Task: estimate the DFT (PBEsol) result for ordered Sc0.5In0.5N (No. 31).
Answer: B0 141 GPa

Task: estimate the PET-OMat-S+D3(BJ) (machine-learned potential) result for BeZnS2 (No. 26).
Answer: B0 86 GPa

Q: What does hybrid DFT (HSE06) give for HfPt2Ga (P63/mmc)?
A: The B0 is 200 GPa.

Q: What does DFT (PBEsol) give for magnesium boronitride (No. 123)?
A: The B0 is 119 GPa.

Task: estimate the DFT (PBEsol) result for MnPt5 (No. 65).
Answer: B0 257 GPa

Task: estimate the SevenNet-0 (machine-learned potential) result for CsLaS2O8 (No. 164).
Answer: B0 22 GPa

Task: estimate the HISS result for ScPt2Zn (I4/mmm).
Answer: B0 176 GPa

Task: estimate the WC result for CsAlSi (No. 187).
Answer: B0 32 GPa